First-principles data

| formula | space group | functional | computed band gap [eV] |
|---|---|---|---|
| Pb2Bi2S5 | Pnma | HSE06 | 1.75 |